First-principles data

| Formula | Symmetry | Method | Heat of formation [eV/atom] | experiment |
|---|---|---|---|---|
| Gd3BiO6 | R-3m | r²SCAN | -3.00 | - |
| BaTe (barium telluride) | Cmcm, no. 63 | HSE06+D3 | -2.00 | BaTe (Fm-3m): formation enthalpy = -269.6 kJ/mol |
| LiMgInS3 | Imm2, no. 44 | r²SCAN+rVV10 | -1.28 | - |
| AcOF | R-3m | r²SCAN | -4.13 | - |
| BiNb3O9 | P2_1/m, no. 11 | r²SCAN | -2.61 | - |
| GeSe | P63mc | r²SCAN+rVV10 | -0.12 | GeSe (Pnma): formation enthalpy = -50.3 kJ/mol (298.15 K, fluorine combustion calorimetry) |
| Rb2MgZn2Si2H10 | C2/c, no. 15 | r²SCAN | -0.16 | - |
| CsCuTiSeS2 | Cmcm, no. 63 | r²SCAN+rVV10 | -1.25 | - |